First-principles data

| formula | space group | system | theory | remark | result |
|---|---|---|---|---|---|
| Pb3Be3S2Se4 | Cm | - | mBJ | - | directionally averaged hole effective mass (harmonic mean) 0.668 m0 |
| In4Pd6SnPb | C2/m | +0.5% biaxial strain in the (100) plane | PET-OMat-S (machine-learned potential) | - | V/N 19 Å3/atom |
| NaGdO2 | R-3m | - | PBEsol | - | crystal density 6.208 g/cc; average nearest-neighbor distance 2.370 Å; unit-cell parameter a 3.446 Å; cell length c 16.55 Å; average Gd-site bond length (6 nearest neighbors) 2.313 Å |
| B8 MgTe | - | +4.5% biaxial strain in the (0001) plane, other dimensions held | LDA | - | electron effective mass m* 0.26 m0 |
| C6H11NO5 | P1 | - | DD-PBE0 | - | theoretical minimum direct band gap 9.124 eV |
| Hf4ZrN4 | I4/m | -1.5% biaxial strain in the (001) plane | HSE06 | - | theoretical band-gap energy 0.0 eV |
| NbMoRu2Co2 intermetallic | Cm | -0.5% biaxial strain in the (001) plane | r2SCAN | - | unit-cell parameter a 5.366 Å; unit-cell parameter b 8.482 Å; cell length c 7.143 Å; crystal density 10.59 g/cc; average nearest-neighbor distance 2.561 Å; minimum first-shell distance around Nb 2.550 Å |
| Rb2KHg3Bi2 | R-3m | - | PBEsol | - | electronic DOS in a window of about ±0.2 eV centered on the Fermi energy 0.759 states/eV per atom |
| Hf3PdCoPtAl3 | P-6 | - | PET-OMat-S (machine-learned potential) | without LO-TO splitting | ω_max(Γ) 333 1/cm |
| SrCaNb2O6 (strontium calcium niobium oxide) | I-42m | - | r2SCAN+rVV10 | - | electronic DOS in a window of about ±0.2 eV centered on the Fermi energy 0.281 states/eV per atom |
| In7AlN8 (indium aluminum nitride) | Amm2 | - | r2SCAN | - | theoretical minimum direct band gap 0.257 eV |
| CdWSe4 | P2/c | - | LDA | - | electronic DOS in a window of about ±0.4 eV centered on the Fermi energy 0.334 states/eV per atom |